crystal; symmetry; method; surface energy γ of the lowest-energy face in its most stable termination [J/m2]; work function ϕ of the energetically favoured termination of the easiest-to-form crystal face [eV]
AlTaHf2C2; #194; r²SCAN; 1.95; 3.89
Sc7As2Te2; #44; r²SCAN; 0.48; 4.15